Simulation summary

We ran r2SCAN meta-GGA on Ta3Al (Pm-3n) and found that its mass density is 13.61 g/cc, its energy relative to competing phases is 76 meV/atom, its cohesive energy is 7.02 eV atom⁻¹ and its DOS(EF) is 1.35 per eV per atom. When TiTa4W3 (Pmmm) is calculated with r2SCAN meta-GGA, the mass density is 16.20 g/cc, the energy relative to competing phases is 22 meV/atom, the cohesive energy is 7.61 eV atom⁻¹ and the DOS(EF) is 0.84 per eV per atom. We ran r2SCAN meta-GGA on YRuB2 (Pnma) and found that its mass density is 7.06 g/cc, its energy relative to competing phases is 2 meV/atom, its cohesive energy is 6.35 eV atom⁻¹ and its DOS(EF) is 0.63 per eV per atom. When K4Bi2O5 (P-1) is calculated with r2SCAN meta-GGA, the mass density is 4.79 g/cc, the energy relative to competing phases is 3 meV/atom and the cohesive energy is 3.52 eV atom⁻¹. When tetragonal Sr8Fe8O23 is calculated with r2SCAN meta-GGA, the mass density is 5.54 g/cc, the energy relative to competing phases is 2 meV/atom, the cohesive energy is 5.31 eV atom⁻¹ and the DOS(EF) is 0.08 per eV per atom. We ran r2SCAN meta-GGA on TiSi2O6 (C2/c) and found that its mass density is 3.17 g/cc, its energy relative to competing phases is 23 meV/atom and its cohesive energy is 6.53 eV atom⁻¹. We ran r2SCAN meta-GGA on Y3Ga (Pm-3m) and found that its mass density is 5.21 g/cc, its energy relative to competing phases is 155 meV/atom, its cohesive energy is 4.05 eV atom⁻¹ and its DOS(EF) is 0.67 per eV per atom. We ran r²SCAN+rVV10 on InTe2 (P-3m1) and found that its mass density is 6.81 g/cc, its energy relative to competing phases is 118 meV/atom, its cohesive energy is 2.79 eV atom⁻¹ and its DOS(EF) is 0.54 per eV per atom. When CsBSe3 (P2_1/c) is calculated with r2SCAN meta-GGA, the mass density is 4.25 g/cc, the energy relative to competing phases is -8 meV/atom and the cohesive energy is 3.59 eV atom⁻¹. We ran r2SCAN meta-GGA on CaCuPb3 (Cmmm) and found that its mass density is 8.54 g/cc, its energy relative to competing phases is 165 meV/atom, its cohesive energy is 3.05 eV atom⁻¹ and its DOS(EF) is 0.37 per eV per atom. When Ba2GeSe4 (P2_1/m) is calculated with r²SCAN+rVV10, the mass density is 5.13 g/cc, the energy relative to competing phases is -47 meV/atom and the cohesive energy is 4.36 eV atom⁻¹. When In3VO6 (R-3) is calculated with r²SCAN+U, the mass density is 6.58 g/cc and the energy relative to competing phases is 31 meV/atom. We ran r2SCAN meta-GGA on Ta3Ni2 (I4/mmm) and found that its mass density is 14.56 g/cc, its energy relative to competing phases is 104 meV/atom, its cohesive energy is 6.80 eV atom⁻¹ and its DOS(EF) is 0.69 per eV per atom. When AgZnGaTe3 (Cm) is calculated with r²SCAN+rVV10, the mass density is 5.87 g/cc, the energy relative to competing phases is 17 meV/atom and the cohesive energy is 2.93 eV atom⁻¹. We ran r2SCAN meta-GGA on TmPt (Pnma) and found that its mass density is 14.44 g/cc, its energy relative to competing phases is -90 meV/atom and its DOS(EF) is 0.51 per eV per atom. We ran r2SCAN meta-GGA on Ba2MgAsP (Cmc2_1) and found that its mass density is 4.24 g/cc, its energy relative to competing phases is 0 meV/atom and its cohesive energy is 3.65 eV atom⁻¹. We ran r²SCAN+U on BaSrNiWO6 (F-43m) and found that its mass density is 7.32 g/cc and its energy relative to competing phases is 11 meV/atom. When Y8GeSi7O28 (Cm) is calculated with r²SCAN0, the mass density is 4.15 g/cc and the energy relative to competing phases is 3 meV/atom. When ZrTi2O6 (P42/mnm) is calculated with r2SCAN meta-GGA, the mass density is 4.67 g/cc, the energy relative to competing phases is 51 meV/atom and the cohesive energy is 6.98 eV atom⁻¹. As measured, ZrTi2O6 (srilankite, Pbcn) has a density of 4.77 g/cm³. We ran r²SCAN+rVV10 on LiHfNi4 (F-43m) and found that its mass density is 9.42 g/cc, its energy relative to competing phases is 29 meV/atom, its cohesive energy is 4.97 eV atom⁻¹ and its DOS(EF) is 0.80 per eV per atom. When CuHf6N4 (R-3m) is calculated with r2SCAN meta-GGA, the mass density is 13.07 g/cc, the energy relative to competing phases is 69 meV/atom, the cohesive energy is 6.98 eV atom⁻¹ and the DOS(EF) is 0.31 per eV per atom. When AgZn3InS5 (P2_1) is calculated with r2SCAN meta-GGA, the mass density is 4.48 g/cc, the energy relative to competing phases is 17 meV/atom and the cohesive energy is 3.25 eV atom⁻¹. When Pd7SnP2 (I4/mmm) is calculated with r2SCAN meta-GGA, the mass density is 9.89 g/cc, the energy relative to competing phases is 16 meV/atom, the cohesive energy is 4.39 eV atom⁻¹ and the DOS(EF) is 0.48 per eV per atom. We ran r2SCAN meta-GGA on Th5As4Te (C2/m) and found that its mass density is 9.41 g/cc, its energy relative to competing phases is 9 meV/atom, its cohesive energy is 5.87 eV atom⁻¹ and its DOS(EF) is 0.66 per eV per atom. When barium hexafluoronickelate(IV) (BaNiF6) (R-3m) is calculated with r²SCAN+U, the mass density is 4.78 g/cc and the energy relative to competing phases is -99 meV/atom. We ran r2SCAN meta-GGA on Au2Sn3 (P6_3/mmc) and found that its mass density is 10.24 g/cc, its energy relative to competing phases is 32 meV/atom, its cohesive energy is 3.41 eV atom⁻¹ and its DOS(EF) is 0.39 per eV per atom. When Zr3ZnN (Cmcm) is calculated with DFT-LDA, the mass density is 7.22 g/cc, the energy relative to competing phases is -44 meV/atom and the DOS(EF) is 0.60 per eV per atom. We ran r²SCAN+rVV10 on Bi2MoO4(TeO3)2 (C2/c) and found that its mass density is 7.21 g/cc, its energy relative to competing phases is -7 meV/atom and its cohesive energy is 4.52 eV atom⁻¹. When As3TeSe2 (P-3m1) is calculated with rev-vdW-DF2, the mass density is 5.82 g/cc, the energy relative to competing phases is 9 meV/atom and the DOS(EF) is 0.04 per eV per atom. We ran r2SCAN meta-GGA on LaMgNi2 (Pnma) and found that its mass density is 5.98 g/cc, its energy relative to competing phases is 35 meV/atom, its cohesive energy is 3.94 eV atom⁻¹ and its DOS(EF) is 0.65 per eV per atom. When ZrTaS4 (P2/m) is calculated with r²SCAN+D4, the mass density is 5.21 g/cc, the energy relative to competing phases is 43 meV/atom and the DOS(EF) is 0.36 per eV per atom. We ran r2SCAN meta-GGA on calcium molybdate (CaMoO4) (P4/nbm) and found that its mass density is 4.33 g/cc, its energy relative to competing phases is 43 meV/atom and its cohesive energy is 5.89 eV atom⁻¹. Experiment gives CaMoO4 (powellite, I41/a) a density of 4.34 g/cm³ (average specific gravity of natural samples).